Calculated properties

With HSE06 ΔSCF on r2SCAN geometries, we obtain for a Zn atom (neighbours O at 1.94, 1.98 and 2.03 Å; H at 1.64 Å; nearest metal Zn at 2.87 Å; 1.64 Å from the defect) at an O vacancy holding one H (charge +1; as H on metal; the missing O was bonded to 1 In and 2 Zn; nearest metals Zn at 1.9 Å, Zn at 2.0 Å, In at 2.3 Å, Zn at 2.8 Å and Zn at 3.1 Å) in amorphous oxide with a metal composition of In:Ga:Zn = 5:1:6 (remark: not checked against measurements; a learned potential made the glass; includes a lasting rearrangement of the glass; without the cell's charged background, about 0.2 eV higher per unit of positive charge) a ΔE_B(Zn 2p) with respect to the pristine-film Zn average of 0.18 eV.

With rev-vdW-DF2, we obtain for the band of the antisymmetric In-C stretch of CH3 bonded to In (mixed with the bend of OH bonded to In and Si; one mode per cell) at the reacting site after the step O-SiMe3* + InMe3 → O-InMe2* + SiMe4 (earlier: SiMe3(NMe2) binds at O-H and loses NMe2 as HNMe2) on hydroxylated α-cristobalite SiO₂(101) (single silanols, 4.9 OH/nm²) (slab model with a cell area of 1.6 nm²) (remark: the product may have lower forms) an average bond length for the stretching mode of 2.149 angstrom.

Calculations on a Zn atom (bonded to 4 O; 2.61 Å from the defect) at interstitial H (charge +1; as a hydroxyl; nearest metals Ga at 2.5 Å, Zn at 2.6 Å, Zn at 2.9 Å, Zn at 2.9 Å and Zn at 3.0 Å) in amorphous Ga-Zn oxide (Ga:Zn = 1:5) with LAK on r2SCAN geometries (remark: such values missed their lab check; a learned potential made the glass) yield a QCC C_Q for Zn-67 of 26.5 MHz.

Calculations on N on O's site near the interface of amorphous SiO2 on amorphous InGaZnO4 (6.5 Å into the amorphous InGaZnO4 from interface 1, at a site bonded to 1 Ga + 1 In + 1 Zn) with HSE06 (remark: one site in one model) yield an integrated spin density in charge state 0 of 1 μ_B, a shortest interatomic distance from the N atom to a bonded neighbour, Ga, charge state 0 of 1.899 angstrom, an intrinsic atomic orbital charge, N atom, q = 0 of -0.83 e and a max. Hirshfeld spin per atom (N, q = 0) of 0.79 μ_B.